r2SCAN on r2SCAN+rVV10 geometries run on hydroxylated wz-ZnO(0001) (5.6 μ-OH nm⁻²), surface Zn atom (bonded to 3 O, and to N of the adsorbate; 1.2 Å below the adsorbate-free surface's top heavy atom; one of 2 alike) beside the adsorbed product of the step O-H* + Hf(NMe2)4 → O-Hf(NMe2)3* + HNMe2, 0.92 nm⁻² coverage (remark: the slab has an unscreened polarization field; the product may have lower forms) finished: Bader charge of Zn (ground state) = 1.23 e, Bader charge of Zn (with the core hole, counting its charge) = 1.80 e, range of the initial-state Zn 2p3/2 shifts over the like atoms (highest less lowest) = 0.15 eV